Computed values

r²SCAN gives Na$_{2}$SiN$_{2}$ (#72) an electronic permittivity of 3.50, a lowest optical vibration of 61 cm⁻¹ and a polar coupling factor 1/ε∞ − 1/ε0 of 0.188.

r²SCAN gives Li2CS3 (C2/c) an energy of formation of -0.6 eV/atom.

r²SCAN predicts that CrAuSeS (#160) has a density-of-states mass of the electrons of 2.20 mₑ, an electron mass in the lightest direction of 0.59 mₑ, an electron mass in the heaviest direction of 0.73 mₑ, an electrons' distance to the next band at their edge of 0.84 eV, a density-of-states mass of the holes of 0.95 mₑ and a hole mass in the lightest direction of 0.50 mₑ.

HSE06 predicts that MgRb$_{2}$GeCl$_{6}$ (#148) has a computed band gap of 4.1 eV.

r2SCAN+D4 predicts that Hf$_{2}$PtSe$_{4}$S$_{2}$ (#156) has a density of 7.28 g/cm³ and an energy above competing phases of 4 meV/atom.

PBEsol predicts that Sr2Ru2Rh3B4 (Fmmm) has a net moment of 0.0 μB/atom.

a learned potential, on a structure that the potential relaxed and DFT didn't predicts that Be$_{4}$PtIr$_{5}$ (#123) has a volume by a learned potential, on a structure that it relaxed and DFT didn't of 11.40 Å³ per atom, a formation energy by a learned potential, on a structure that it relaxed and DFT didn't of -0.497 eV per atom and an energy above rivals by a learned potential, on a structure that it relaxed and DFT didn't of 14 meV per atom.

PBEsol, for the best-conducting or the mean polarisation gives SnIn$_{3}$CuPt (#25) (wavelength: 800, thickness: 10) an energy of the lowest plasmon for the best-conducting or the mean polarisation of 12.64 eV.

r2SCAN+rVV10, for the best-conducting or the mean polarisation gives 1T-TaS$_{2}$ (#164) a photon energy at which transitions between bands give an ε2 of 1 for the best-conducting or the mean polarisation of 0.68 eV.

r2SCAN+rVV10 predicts that SbF$_{3}$ (#5) has a net moment of 0.0 μB/atom.

r2SCAN, for one domain at 0 K predicts that BiScO3 (R3m) has a size of the longitudinal piezoelectric coefficient d along c of 6.3 pC/N.

r²SCAN gives Rb$_{3}$NbO$_{8}$ (#121) a hydrostatic piezoelectric coefficient of 0.0 pC/N and a largest piezoelectric shear coefficient of 28.1 pC/N.